1. ordered Mg₀.₅Hg₀.₅GeAs₂ [C2]: DFT-r2SCAN V/N 25.0 Å³/atom
2. ordered In₀.₇₅Ga₀.₂₅Te₀.₅Se₀.₅ [Cm]: rev-vdW-DF2 V/N 31.5 Å³/atom
3. SnHgCu₂SeS₃ [Cm]: DFT-r2SCAN V/N 22.1 Å³/atom
4. Mn4Co4SiGe3 [Pm]: DFT-PBEsol V/N 12.1 Å³/atom